amorphous HfO<sub>2</sub> with 6.7 F/nm², reaction Hf(acac)3* + F* + Sn(acac)2(g) → Hf(acac)4* + SnF(acac)(g) at a top Hf atom (originally bonded to 5 F and 1 O), in-plane supercell area: 1.19 nm2 / RPBE//r²SCAN+rVV10 (remark: not checked against measurements; a state may be metastable; crowded by its periodic images; one patch of a glass that a learned potential made; the surface is metastable, as it has a lower form) / ligand uptake energy (negative = exothermic) 1.07 eV
bare α-Al2O3(0001), reaction Al(acac)* + Hacac(g) → Al(acac)2* + H* (on O) at a top Al atom (originally bonded to 3 O), 1.37 nm² cell / rev-vdW-DF2//r²SCAN+rVV10 (remark: not checked against measurements; a state may be metastable; crowded by its periodic images) / ligand uptake energy (negative = exothermic) -2.28 eV
HfF<sub>4</sub>(100) facet, reaction HfCl* + F* + HCl(g) → HfCl2* + HF(g) at a top Hf atom (originally bonded to 6 F), in-plane supercell area: 1.52 nm2 / rev-vdW-DF2//r²SCAN+rVV10 (remark: not checked against measurements; a state may be metastable) / ligand uptake energy (negative = exothermic) 0.40 eV
α-AlF3(01-12) at its fivefold site, reaction AlCl2* + F* + SiCl4(g) → AlCl3* + SiFCl3(g) at a top Al atom (originally bonded to 5 F), 1.92 nm² cell / HSE06-D3(BJ)//r²SCAN+rVV10 (remark: not checked against measurements; a state may be metastable) / ligand uptake energy (negative = exothermic) 1.05 eV